First-principles data

δ-Al3Ni2 (P-3m1), Sc atom occupying an Al lattice site (Sc_Al) (6-fold site), 1-in-18 replacement
functional: r²SCAN
substitution energy: 0.86 eV

monoclinic Sr2ZnTeO6 (C2/m), Sb atom occupying a Zn lattice site (Sb_Zn), 1-in-4 replacement
functional: HSE06
remark: doubtful: it includes the strain energy of another functional's geometry
substitution energy: 3.64 eV

tetragonal FePt2Ni9 (P4/mmm), Co atom occupying a Pt lattice site (Co_Pt), 1-in-8 replacement
functional: r2SCAN+rVV10
remark: doubtful: it includes the strain energy of another functional's geometry
substitution energy: 0.44 eV

brownmillerite-type dicalcium aluminate, Zr atom occupying an Al lattice site (Zr_Al) (4-fold site), 1-in-8 replacement
functional: HSE06
remark: doubtful: it includes the strain energy of another functional's geometry
substitution energy: 2.00 eV

Fe3Ge (Pm-3m), Mn substituting for Fe, 1 in 24
functional: r²SCAN
remark: doubtful: the reference from which the result counts may be unsound
substitution energy: -0.03 eV

rhombohedral V2Mo2Al3 (R-3m), Ta atom occupying a Mo lattice site (Ta_Mo), 1-in-8 replacement
functional: r2SCAN+D3(BJ)+SOC
substitution energy: 0.46 eV

trigonal Hf2Ta3VC6 (P3m1), Ti atom occupying a Hf lattice site (Ti_Hf) (site 2 of 2), 1-in-8 replacement
functional: OFR2
remark: doubtful: it includes the strain energy of another functional's geometry
substitution energy: 0.18 eV

4Hb-TaS2 (P63/mmc), Te substituting for S (site 1 of 2), 1 in 24
functional: HSE06+D3(BJ)
substitution energy: 1.37 eV

hexagonal Ti3Ni2Au3 (P-62m), Hg atom occupying an Au lattice site (Hg_Au), 1-in-9 replacement
functional: r2SCAN+rVV10
substitution energy: 0.67 eV

trigonal Hf2As (P31m), Sb atom occupying an As lattice site (Sb_As) (site 1 of 2), 1-in-9 replacement
functional: HSE06
substitution energy: 1.70 eV

cubic NbNi5 (F-43m), W atom occupying a Nb lattice site (W_Nb), 1-in-4 replacement
functional: SG4
substitution energy: 1.13 eV

monoclinic LaSc2Rh9 (C2/m), Ni atom occupying a Rh lattice site (Ni_Rh) (12-fold site), 1-in-27 replacement
functional: r²SCAN
remark: doubtful: it includes the strain energy of another functional's geometry
substitution energy: 0.00 eV

tetragonal Mg3La4Y (P4/mmm), Sr atom occupying an Y lattice site (Sr_Y), 1-in-4 replacement
functional: PBEsol
substitution energy: 0.43 eV

hexagonal MgFe6P4 (P-6m2), As atom occupying a P lattice site (As_P) (6-fold site), 1-in-12 replacement
functional: LDA
remark: doubtful: it includes the strain energy of another functional's geometry
substitution energy: 1.25 eV

rhombohedral SrMgAuAg (R3m), La atom occupying a Sr lattice site (La_Sr), 1-in-13 replacement
functional: r²SCAN
substitution energy: -0.01 eV

tetragonal YIrSi3 (I4mm), Ge atom occupying a Si lattice site (Ge_Si) (5-fold site), 1-in-15 replacement
functional: LDA
remark: doubtful: it includes the strain energy of another functional's geometry
substitution energy: 0.38 eV

tetragonal Hf2Ge (I4/mcm), Zr atom occupying a Hf lattice site (Zr_Hf), 1-in-16 replacement
functional: SevenNet-l3i5 (machine-learned potential)
substitution energy: -0.12 eV

tetragonal ordered TaW0.8Mo0.2 (P4/mmm), Hf atom occupying a Ta lattice site (Hf_Ta) (site 3 of 3), 1-in-20 replacement
functional: PBEsol
substitution energy: 0.57 eV

La2Ni2Ga (P4/mbm), Au substituting for Ni, 1 in 12
functional: r²SCAN
substitution energy: -1.07 eV

tetragonal BaCa2Au2 (I4/mmm), Ga atom occupying an Au lattice site (Ga_Au), 1-in-10 replacement
functional: HSE06
substitution energy: 0.81 eV

tetragonal Sr3Mg2 (P4/mbm), K atom occupying a Sr lattice site (K_Sr) (14-fold site), 1-in-24 replacement
functional: PET-MAD-S 1.6 (machine-learned potential)
substitution energy: 0.44 eV

B3 beryllium telluride, Fe atom occupying a Be lattice site (Fe_Be), 1-in-16 replacement
functional: r²SCAN
remark: doubtful: the run may have ended in a false, metastable or unconverged electronic or spin state
substitution energy: 1.55 eV

K2HZnSbS4 (P-1), Ba substituting for K (9-fold site), 1 in 8
functional: PBEsol
substitution energy: -0.81 eV

trigonal Mn2Co3Ge (P-3m1), Sb atom occupying a Ge lattice site (Sb_Ge), 1-in-6 replacement
functional: PBEsol
substitution energy: 0.91 eV

orthorhombic Cu3SbS4 (Pmn2_1), Hf atom occupying a Sb lattice site (Hf_Sb), 1-in-4 replacement
functional: r²SCAN
substitution energy: -3.99 eV

cubic PdAgZn2 (Fm-3m), Cu atom occupying a Pd lattice site (Cu_Pd), 1-in-8 replacement
functional: r²SCAN
substitution energy: 1.09 eV

Cr3Si (Pm-3n), Pd substituting for Cr, 1 in 24
functional: PBEsol
substitution energy: 1.59 eV

monoclinic HfZrTiPd4As4 (Pm), Y atom occupying a Zr lattice site (Y_Zr), 1-in-4 replacement
functional: r²SCAN
substitution energy: -0.28 eV

LiO8 (P-1), Na substituting for Li, 1 in 4
functional: HSE06+D3(BJ)
remark: doubtful: the cells may differ in a second way, such as a distortion that only some of them made, so their differences needn't come from the stated change
substitution energy: 0.22 eV

In3Se4 (R-3m), Mo substituting for In (6-fold site), 1 in 12
functional: r²SCAN
remark: doubtful: it includes the strain energy of another functional's geometry
substitution energy: 1.20 eV

AlB3P4 (R3m), Sb substituting for P (site 3 of 4), 1 in 16
functional: mBEEF
remark: doubtful: it includes the strain energy of another functional's geometry
substitution energy: 2.74 eV

Sn5S6Se4 (Cm), Cl substituting for Se (site 3 of 4), 1 in 8
functional: r2SCAN+D3(BJ)
substitution energy: -0.65 eV